{"formula": "Ca5Rh2Au2", "sg": "Cmce", "xc": "DFT-r2SCAN", "field gradient Vzz (Au) [×10²¹ V/m²]": -3.85, "field gradient's asymmetry (Au)": 0.87, "quadrupole coupling size (Au) [MHz]": 50.9, "highest NQR line (Au) [MHz]": 28.5}
{"formula": "Mg2IrH5", "sg": "I4mm", "xc": "DFT-r2SCAN", "field gradient Vzz (Ir) [×10²¹ V/m²]": -4.91, "field gradient's asymmetry (Ir)": 0.00}
{"formula": "AgAu4", "sg": "I4/m", "xc": "DFT-r2SCAN", "field gradient Vzz (Au) [×10²¹ V/m²]": -1.66, "field gradient's asymmetry (Au)": 0.97, "quadrupole coupling size (Au) [MHz]": 22.0, "highest NQR line (Au) [MHz]": 12.6}
{"formula": "NaHg2F5", "sg": "Cmcm", "xc": "DFT-r2SCAN", "field gradient Vzz (Hg) [×10²¹ V/m²]": -9.70, "field gradient's asymmetry (Hg)": 0.58}